MACE-MPA-0 (machine-learned potential) gives Ti3Nb3GeSi2 (P-62m) a formation energy of -0.66 eV/atom.

HSE06 gives the (11-20) surface of HfZrSbAs (P-6m2) (3.9 Å film) a DOS near EF (about ±0.2 eV) of 0.406 states/eV per atom.

TM predicts that Nb substituting for V in VMo3 (Fm-3m) (1 in 8) has a DOS near EF (about ±0.4 eV) of 0.548 states/eV per atom.

HSE12s gives the (001) surface of WCr (P4/nmm) (6.0 Å film) a calculated E_gap of 0.00 eV.

PBEsol predicts that Zr4C2AsSe (P-6m2) has a volume per atom of 16.0 Å³ per atom.

PBEsol predicts that Rh5NiAl6 (Immm) has a lattice parameter a of 4.194 Å, a length of lattice vector b of 5.881 Å, a unit-cell edge length c of 12.60 Å, a ρ of 7.857 g/cm3, a mean NN distance of 2.545 Å and a mean bond length at the Rh site for 8-fold coordination of 2.567 Å.

r²SCAN+D3(BJ) predicts that gamma′-GaSe (R-3m) has a lattice parameter a of 3.764 Å, a unit-cell edge length c of 24.03 Å, a ρ of 5.024 g/cm3, a mean NN distance of 2.441 Å and a mean layer spacing of 8.011 Å. When GaSe (hexagonal, layered) is measured, the density is 5.03 g/cm³.

HSE06 gives a substitutional Hf impurity at the Sc site (HfSc) in ScBiRu2O6 (R3) (1 of 4 replaced) (remark: doubtful: the average over energy may be far from the value at the Fermi level itself, and can even change the other way) a DOS near EF (about ±0.4 eV) of 0.320 states/eV per atom.

r2SCAN gives a neutral Ge vacancy in Hf2SnGeO8 (Pmmm) (48-atom cell) (remark: doubtful) a calculated largest spacing between adjacent energy levels near the Fermi level of 2.288 eV.

vdW-DF-C09 predicts that RhCu5 (Cmmm) (remark: doubtful: it includes the strain energy of another functional's geometry) has a formation energy of 0.04 eV/atom.

HSE06 gives O substituting for F in RuAgF6 (P-31c) (8.33% O) a calculated electronic gap between occupied and empty levels of 1.951 eV, a total spin moment ms of the cell of 3 μB and a max. atomic spin moment ms of 1.888 μB.

PBEsol predicts that the (100) facet of TiAl3-type VPd3 (thickness t = 3.8 Å) (remark: not the ground state) has a magnetization M of 0.38 μ_B/atom.

r2SCAN gives a substitutional Ag impurity at the Ta site (AgTa) in cubic KTaO3 (1 of 8 replaced) (remark: doubtful: the moment doesn't fit the electron count, so bands are partly filled on this k-mesh) a total spin moment ms of the cell of 0.735 μB and a max. atomic spin moment ms of 0.039 μB.

HSE06+D3(BJ) predicts that BiSb2Te4 (R-3m) (remark: doubtful: it includes the strain energy of another functional's geometry) has a formation energy of -0.07 eV/atom.

r2SCAN gives Pb substituting for Sn (next to 4 Ge) in Sn2Ge3 (C2/c) (1 in 12) a lattice parameter a of 6.043 Å, a length of lattice vector b of 30.46 Å, a unit-cell edge length c of 4.268 Å, an average distance from the impurity site to the 4 nearest atoms of 2.700 Å and a ΔV_atom/V_atom of 0.666 %.

PET-OMat-S (machine-learned potential) gives Ir12CoRu2 (I4/m) a compression modulus of 317 GPa.

vdW-DF2 gives a substitutional C impurity at the N site (CN) in ZnTiN2 (I-42d) (1 of 16 replaced) a total spin moment ms of the cell of 1 μB and a max. atomic spin moment ms of 0.507 μB.

OFR2 predicts that Ta12MoW5 (P-1) (far pair) (remark: doubtful: it includes the strain energy of another functional's geometry) has a defect pairing energy (negative when pairing is favourable) of -0.004 eV.

PBEsol predicts that a neutral Si vacancy (VSi) (site 3 of 7) in GeSi11 (R3) (Si-rich limit, 48-atom supercell) (remark: doubtful) has a formation enthalpy of 3.40 eV.

MS0 predicts that Ti3CrN4 (Cmmm) has a magnetization M of 0.20 μ_B/atom.

r2SCAN predicts that NbMo3W2CN5 (Pm) has a calculated E_gap of 0.00 eV.

HSE06 predicts that the (11-20) facet of PbSnSe2 (R-3m) (thickness t = 6.4 Å) (remark: doubtful: it includes the strain energy of another functional's geometry) has a surface energy σ of 0.48 J/m^2.

PBEsol+SOC predicts that a substitutional Co impurity at the Li site (CoLi) in K2LiAlH6 (Fm-3m) (1 of 4 replaced) has a total spin moment ms of the cell of 1.998 μB, a max. atomic spin moment ms of 1.711 μB and a max. abs. orbital moment on a single atom of 0.136 μB.

r2SCAN predicts that Cr substituting for W in WPd3Cu2 (P4/mmm) (1 in 4) has a DOS near EF (about ±0.4 eV) of 0.588 states/eV per atom, a spin polarization ratio near the Fermi energy of -3.50 % and a max. atomic spin moment ms of 2.894 μB.

r²SCAN-L predicts that Ca6GaAu7 (P1) (long dopant–dopant distance) has a DOS near EF (about ±0.4 eV) of 0.482 states/eV per atom.

vdW-DF3-opt2 gives Sc3Cu3SiGe2 (P-62m) a DOS near EF (about ±0.2 eV) of 0.186 states/eV per atom.

PET-MAD-S 1.6 (machine-learned potential) gives Ti3AuAl2 (Cmmm) a volume per atom of 16.0 Å³ per atom.

r2SCAN gives the neutral N self-interstitial (N_{i}) in Ti4VCrN6 (C2/m) (supercell of 24 atoms) (remark: doubtful) a max. atomic spin moment ms of 2.070 μB.

r²SCAN+D4 predicts that a substitutional Bi impurity at the S site (BiS) (next to 1 Sb) in a sheet of SbS2 (1 of 20 replaced) has a ΔE_sub of 1.77 eV.

PBEsol predicts that As substituting for Se (site 4 of 5) in Ge7SSe5Te (Cm) (1 in 15) has a calculated largest spacing between adjacent energy levels near the Fermi level of 0.237 eV and a calculated electronic gap between occupied and empty levels of 0.000 eV.

rMS-RPBEl gives the (001) surface of CaPtSi (P213) (9.5 Å film) a work function φ of 3.61 eV.

PBEsol predicts that ordered Cd0.6Zn0.2Hg0.2Se0.2Te0.8 (Pm) has a formation energy referenced to the R3m phases of Cd3Hg2SeTe4 and Cd3Zn2SeTe4 of -0.415 meV/atom.